[r²SCAN+rVV10] polar Pca2₁ orthorhombic ZrO₂, monodomain (101) film at a biaxial strain of +1%, Voigt axes set with 1 on the long axis and 3 on the polarization vector counted from the fluorite structure (remark: not checked against measurements): clamped-film piezoelectric coefficient d33,f along the film normal = -3.46 pm/V
[DFT (LDA)] polar orthorhombic HfO₂ (space group 29) with cation-site Sc at 6.25% and compensating O vacancies on 1.56% of the O sublattice, (001) film, +2% biaxial strain, Hf₃₀Sc₂O₆₃ SQS cell, single domain, axis 1 = long axis, axis 3 ∥ P (fluorite reference) (remark: not checked against measurements): clamped-film piezoelectric coefficient d33,f along the film normal = -5.15 pm/V
[DFT-PBEsol] Al–Si co-doped polar o-phase HfO₂ (Pca2_1) with Al on 12.5% and Si on 6.25% of cation sites, compensated by vacancies on 3.12% of O sites, unstressed, one Hf₂₆Al₄Si₂O₆₂ special quasi-random structure, single-domain, long axis labelled 1, positive 3 along the polarization relative to the fluorite parent phase (remark: not checked against measurements): clamped-film piezoelectric coefficient d33,f along c = -4.55 pm/V
[r²SCAN+rVV10] polar orthorhombic ZrO₂ (space group 29) with cation-site Ga at 6.25% and compensating O vacancies on 1.56% of the O sublattice, (001) film, +1% biaxial strain, Zr₃₀Ga₂O₆₃ SQS cell, single domain, axis 1 = long axis, axis 3 ∥ P (fluorite reference) (remark: not checked against measurements): clamped-film piezoelectric coefficient d33,f along the film normal = -4.33 pm/V
[DFT (r2SCAN)] polar orthorhombic ZrO₂ (space group 29) with a cation-site Ce fraction of 12.5%, (001) film, 0% biaxial strain, Zr₂₈Ce₄O₆₄ SQS cell, single domain, axis 1 = long axis, axis 3 ∥ P (fluorite reference) (remark: not checked against measurements): clamped-film piezoelectric coefficient d33,f along the film normal = -4.27 pm/V
[DFT-PBEsol] Al–Si co-doped polar o-phase Hf₀.₅Zr₀.₅O₂ (Pca2_1) with Al on 12.5% and Si on 6.25% of cation sites, compensated by vacancies on 3.12% of O sites, unstressed, one Hf₁₃Zr₁₃Al₄Si₂O₆₂ special quasi-random structure, single-domain, long axis labelled 1, positive 3 along the polarization relative to the fluorite parent phase (remark: not checked against measurements; functionals disagree widely): clamped-film piezoelectric coefficient d33,f along c = -6.44 pm/V
[r²SCAN+rVV10] Al–Ti co-doped polar o-phase ZrO₂ (Pca2_1) with Al on 12.5% and Ti on 6.25% of cation sites, compensated by vacancies on 3.12% of O sites, unstressed, one Zr₂₆Al₄Ti₂O₆₂ special quasi-random structure, single-domain, long axis labelled 1, positive 3 along the polarization relative to the fluorite parent phase (remark: not checked against measurements): clamped-film piezoelectric coefficient d33,f along c = -5.91 pm/V
[r²SCAN+rVV10] GaN (wurtzite), La content 33.3% of cation sites, (0001)-oriented film at +2% biaxial strain, single Ga₃₂La₁₆N₄₈ special quasirandom structure, monodomain (remark: this method missed its lab check; functionals disagree widely): clamped-film piezoelectric coefficient d33,f along the film normal = 8.14 pm/V
[DFT (LDA)] polar orthorhombic (Pca21) Hf0.5Zr0.5O2 with Ti on 18.8% of the cation sites, stress-free, one quasi-random Hf13Zr13Ti6O64 cell, single domain, axis 1 the long one and 3 along the polarization as counted from fluorite (remark: not checked against measurements): clamped-film piezoelectric coefficient d33,f along c = -5.17 pm/V
[r²SCAN+rVV10] polar Pca2₁ orthorhombic HfO₂, monodomain (001) film at a biaxial strain of 0%, Voigt axes set with 1 on the long axis and 3 on the polarization vector counted from the fluorite structure (remark: not checked against measurements): clamped-film piezoelectric coefficient d33,f along the film normal = -3.42 pm/V
[DFT (LDA)] wurtzite AlN with Hf on 6.25% of the cation sites and compensating vacancies on 2.08% of the cation sites, (0001) film at +3% biaxial strain, one quasi-random Al44Hf3N48 cell, single domain (remark: the same calculation in r2SCAN+rVV10 missed its lab check): clamped-film piezoelectric coefficient d33,f along the film normal = 13.77 pm/V
[DFT-PBEsol] Al₀.₆₇Sc₀.₃₃N (wurtzite), La content 16.7% of cation sites, (0001)-oriented film at 0% biaxial strain, single Al₂₄Sc₁₆La₈N₄₈ special quasirandom structure, monodomain (remark: the same calculation in r2SCAN+rVV10 missed its lab check): clamped-film piezoelectric coefficient d33,f along the film normal = 12.61 pm/V
[r²SCAN+rVV10] polar orthorhombic ZrO₂ (space group 29) with cation-site La at 6.25% and compensating O vacancies on 1.56% of the O sublattice, (111) film, -3% biaxial strain, Zr₃₀La₂O₆₃ SQS cell, single domain, axis 1 = long axis, axis 3 ∥ P (fluorite reference) (remark: not checked against measurements): clamped-film piezoelectric coefficient d33,f along the film normal = -12.30 pm/V
[DFT (LDA)] wurtzite-type GaN with calcium substituted on 16.7% and titanium on 16.7% of the cation sites, (0001)-oriented film at +2% biaxial strain, single Ga₃₂Ca₈Ti₈N₄₈ special quasirandom structure, monodomain (remark: the same calculation in r2SCAN+rVV10 missed its lab check): clamped-film piezoelectric coefficient d33,f along the film normal = 7.93 pm/V
[DFT-PBEsol] wurtzite-type GaN with magnesium substituted on 16.7% and hafnium on 16.7% of the cation sites, (0001)-oriented film at -2% biaxial strain, single Ga₃₂Mg₈Hf₈N₄₈ special quasirandom structure, monodomain (remark: the same calculation in r2SCAN+rVV10 missed its lab check): clamped-film piezoelectric coefficient d33,f along the film normal = 3.58 pm/V
[DFT (r2SCAN)] AlN (wurtzite), Y content 16.7% of cation sites, (0001)-oriented film at -1% biaxial strain, single Al₄₀Y₈N₄₈ special quasirandom structure, monodomain (remark: the same calculation in r2SCAN+rVV10 missed its lab check): clamped-film piezoelectric coefficient d33,f along the film normal = 4.98 pm/V
[DFT (r2SCAN)] wurtzite-type AlN with calcium substituted on 16.7% and silicon on 16.7% of the cation sites, (0001)-oriented film at +2% biaxial strain, single Al₃₂Ca₈Si₈N₄₈ special quasirandom structure, monodomain (remark: the same calculation in r2SCAN+rVV10 missed its lab check): clamped-film piezoelectric coefficient d33,f along the film normal = 5.22 pm/V
[r²SCAN+rVV10] wurtzite AlN with Lu on 33.3% of the cation sites, (0001) film at 0% biaxial strain, one quasi-random Al32Lu16N48 cell, single domain (remark: this method missed its lab check): clamped-film piezoelectric coefficient d33,f along the film normal = 9.46 pm/V
[DFT (LDA)] polar orthorhombic (Pca21) Hf0.5Zr0.5O2 with Ti on 6.25% of the cation sites, (001) film at +1% biaxial strain, one quasi-random Hf15Zr15Ti2O64 cell, single domain, axis 1 the long one and 3 along the polarization as counted from fluorite (remark: not checked against measurements): clamped-film piezoelectric coefficient d33,f along the film normal = -6.01 pm/V
[DFT (LDA)] polar orthorhombic (Pca21) Hf₀.₅Zr₀.₅O₂ with N on 3.12% of the anion sites and compensating vacancies on 1.56% of the O sites, (001) film, +2% biaxial strain, Hf₁₆Zr₁₆O₆₁N₂ SQS cell, single domain, axis 1 = long axis, axis 3 ∥ P (fluorite reference) (remark: not checked against measurements): clamped-film piezoelectric coefficient d33,f along the film normal = -4.92 pm/V
[DFT (LDA)] ZnS (wurtzite), Ca content 16.7% of cation sites, σ = 0, monodomain, single SQS configuration, Zn₄₀Ca₈S₄₈ (remark: not checked against measurements; functionals disagree widely): clamped-film piezoelectric coefficient d33,f along c = 11.19 pm/V
[DFT-PBEsol] Y/Ta co-substituted Pca2₁ HfO₂ (Y on 6.25% of cation sites, Ta on 6.25% of cation sites), (001) film, 0% biaxial strain, Hf₂₈Y₂Ta₂O₆₄ SQS cell, single domain, axis 1 = long axis, axis 3 ∥ P (fluorite reference) (remark: not checked against measurements): clamped-film piezoelectric coefficient d33,f along the film normal = -3.60 pm/V
[r²SCAN+rVV10] wurtzite-type AlN with calcium substituted on 8.33% and silicon on 8.33% of the cation sites, (0001)-oriented film at +1% biaxial strain, single Al₄₀Ca₄Si₄N₄₈ special quasirandom structure, monodomain (remark: this method missed its lab check): clamped-film piezoelectric coefficient d33,f along the film normal = 5.55 pm/V
[DFT (r2SCAN)] ZnO in the wurtzite structure, coherently strained (0001) film, +2% biaxial, one polarization domain (remark: not checked against measurements; may be wrong, to judge by measurements): clamped-film piezoelectric coefficient d33,f along the film normal = 8.68 pm/V
[DFT-PBEsol] polar orthorhombic (Pca21) HfO2 with Ce on 6.25% of the cation sites, (001) film at -3% biaxial strain, one quasi-random Hf30Ce2O64 cell, single domain, axis 1 the long one and 3 along the polarization as counted from fluorite (remark: not checked against measurements; functionals disagree widely): clamped-film piezoelectric coefficient d33,f along the film normal = -1.26 pm/V
[r²SCAN+rVV10] AlN (wurtzite), La content 33.3% of cation sites, (0001)-oriented film at +2% biaxial strain, single Al₃₂La₁₆N₄₈ special quasirandom structure, monodomain (remark: this method missed its lab check): clamped-film piezoelectric coefficient d33,f along the film normal = 5.83 pm/V
[hybrid DFT (HSE06)] polar orthorhombic ZrO₂ (space group 29) with a cation-site Ti fraction of 12.5%, unstressed, one Zr₂₈Ti₄O₆₄ special quasi-random structure, single-domain, long axis labelled 1, positive 3 along the polarization relative to the fluorite parent phase (remark: not checked against measurements): clamped-film piezoelectric coefficient d33,f along c = -9.13 pm/V
[r²SCAN+rVV10] Al₀.₆₇Sc₀.₃₃N (wurtzite), B content 16.7% of cation sites, (0001)-oriented film at 0% biaxial strain, single Al₂₄Sc₁₆B₈N₄₈ special quasirandom structure, monodomain (remark: this method missed its lab check): clamped-film piezoelectric coefficient d33,f along the film normal = 12.18 pm/V
[DFT-PBEsol] polar orthorhombic ZrO₂ (space group 29) with cation-site Mg at 6.25% and compensating O vacancies on 3.12% of the O sublattice, (111) film, 0% biaxial strain, Zr₃₀Mg₂O₆₂ SQS cell, single domain, axis 1 = long axis, axis 3 ∥ P (fluorite reference) (remark: not checked against measurements): clamped-film piezoelectric coefficient d33,f along the film normal = 1.69 pm/V
[DFT (LDA)] polar orthorhombic ZrO₂ (space group 29) with a cation-site Ti fraction of 12.5%, (001) film, +2% biaxial strain, Zr₂₈Ti₄O₆₄ SQS cell, single domain, axis 1 = long axis, axis 3 ∥ P (fluorite reference) (remark: not checked against measurements): clamped-film piezoelectric coefficient d33,f along the film normal = -8.22 pm/V
[hybrid DFT (HSE06)] Mo-doped polar orthorhombic (Pca2_1) ZrO₂ with Mo on 12.5% of the cation sites and compensating vacancies on 6.25% of the cation sites, unstressed, one Zr₂₆Mo₄O₆₄ special quasi-random structure, single-domain, long axis labelled 1, positive 3 along the polarization relative to the fluorite parent phase (remark: not checked against measurements; the polar phase is strongly distorted; functionals disagree widely): clamped-film piezoelectric coefficient d33,f along c = -1.05 pm/V
[DFT (r2SCAN)] GaN (wurtzite), Lu content 16.7% of cation sites, (0001)-oriented film at -2% biaxial strain, single Ga₄₀Lu₈N₄₈ special quasirandom structure, monodomain (remark: the same calculation in r2SCAN+rVV10 missed its lab check): clamped-film piezoelectric coefficient d33,f along the film normal = 2.22 pm/V